Computed values

1. amorphous InGaZnO4 quenched at 3 K/ps, O atom (neighbours Zn at 1.85 Å (which has 4 O), Zn at 1.92 Å (5 O), Zn at 2.07 Å (4 O), In at 2.13 Å (5 O)), pristine, quenched model 6, 1 eV broadening, energies calibrated against the measured ZnO peak: r2SCAN with a full core hole (remark: not checked against measurements; a learned potential made the glass) cross section at the 1st of 3 maxima in the O K-edge NEXAFS spectrum 0.82 Mb, O K-edge XAS intensity at the top of peak 2 of 3 (as a cross section) 0.87 Mb, oxygen K-edge X-ray absorption cross section at peak 3 of 3 0.82 Mb